First-principles data

the gas-phase dissociation SiI(OMe)3 → SiI(OMe)2 + OCH3 was studied in B2GP-PLYP-D3(BJ)//ωB97X-D3(BJ) (remark: not checked against measurements), where its bond dissociation energy at 0 K equals 5.09 eV.
the gas-phase dissociation MoCpCl(CO)3 → MoCpCl(CO)2 + CO was studied in PBE0-D3(BJ)//ωB97X-D3(BJ) (remark: not checked against measurements; a ground state's spin is unsure), where its bond dissociation energy at 0 K equals 1.38 eV.
Within CCSD(T)//ωB97X-D3(BJ), the reaction PtCl(CO)(g) → PtCl(g) + CO(g) (remark: not checked against measurements) is found to have a bond dissociation energy at 0 K of 2.58 eV.
Within r2SCAN-D4//ωB97X-D3(BJ), the gas-phase dissociation Si(OH)2(OEt)2 → Si(OH)2(OEt) + OEt (remark: not checked against measurements; a structure keeps a stray imaginary mode) is found to have a bond dissociation energy at 0 K of 4.92 eV.
the reaction Mo(C₂H₄)(CO)₄(g) → Mo(CO)₄(g) + C₂H₄(g) was studied in ωB97M-V//ωB97X-D3(BJ) (remark: not checked against measurements), where its bond dissociation energy at 0 K equals 1.29 eV.
Within PBE0-D3(BJ)//ωB97X-D3(BJ), the C(OH)₂ + O channel of gas-phase CO(OH)₂ dissociation (parent molecule: carbonic acid) (remark: not checked against measurements) is found to have a bond dissociation energy at 0 K of 6.81 eV.
the gas-phase dissociation TaCl(OMe) → TaCl + OCH3 was studied in PBE0-D3(BJ)//ωB97X-D3(BJ) (remark: not checked against measurements; a ground state's spin is unsure), where its bond dissociation energy at 0 K equals 5.35 eV.
Within PBE0-D3(BJ)//ωB97X-D3(BJ), the gas-phase dissociation AlMe2(SMe) → AlMe2 + SMe (remark: not checked against measurements) is found to have a bond dissociation energy at 0 K of 3.80 eV.